PBE run on orthorhombic HfTiVN3 (hafnium titanium vanadium nitride) (Imm2) finished: magnetic moment = 0.2 μB per atom
PBE run on tetragonal CsAgO (cesium silver oxide) (I4/mmm), neutral O monovacancy, vs. pure elements, 36 atoms/cell finished: energy of formation = 2.6 eV